We ran LDA on monoclinic Ca4Pt8Al5GaSi2 (C2) (close pair) and found that its density of states within about 0.4 eV of the Fermi level is 0.478 states/eV per atom.